DFT results

* Ga2 S4 Sb1 in P4/nnc, tetragonal: r2SCAN+rVV10 net magnetization 0.0 Bohr magnetons per atom
* Ge1 Mo1 Si1 in I4mm, tetragonal: r2SCAN volume 14 Å3/atom